* HP-bismuth sesquioxide (P31c), -0.8% isotropic strain within the (10-10) plane: CHGNet 0.3.0 (machine-learned potential) strain energy Es 0.331 meV/atom, ⟨σ∥⟩ (tension positive) -0.398 GPa
* SnZrBa2O6 (Fm-3m): r²SCAN (remark: doubtful: two programs disagree under PBEsol) lowest ω_opt(Γ) (< 0 if imaginary) 78.83 cm-1
* bismuthinite (bismuth sulphide): PET-OMat-S+D3(BJ) (machine-learned potential) formation energy from the elements -0.50 eV per atom; vs observed: formation enthalpy = -143 kJ/mol (298 K)
* Al5C3N (P6_3mc), uniaxially strained by -1% along [11-20]: PET-OMAD-S (machine-learned potential) strain energy Es 0.893 meV/atom, tension-positive uniaxial stress -2.518 GPa